Calculated properties

Within r2SCAN, Pd₃Au₂Bi₂ (space group C2/m, no. 12) is found to have a mean atomic volume of 19.3 Å³/atom.